Simulation summary

When substitutional N on the O site (NO) in ZnInGaO4 (indium gallium zinc oxide) [#160] (ordered model, neutral defect with 1 unpaired electron, O site with 3 Ga and 1 Zn nearest neighbors) is calculated with r2SCAN + T-matrix (remark: not checked against measurements; leaves out scattering by the defect's spin or reorientation; the real, disordered material conducts heat much less well), the lowest phonon resonance frequency (sharp or broad resonance) in the scattering phase shifts is 3.0 THz. When substitutional Sb on the C site (SbC) in 4H-silicon carbide [#186] (4H structure, h site of the C sublattice, charge-neutral, 1 unpaired spin) is calculated with HSE06 (partly with r2SCAN force constants) + T-matrix (remark: not checked against measurements; leaves out scattering by the defect's spin or reorientation; from a small supercell, whose images affect the defect strongly), the lowest phonon resonance frequency (sharp or broad resonance) in the scattering phase shifts is 3.6 THz.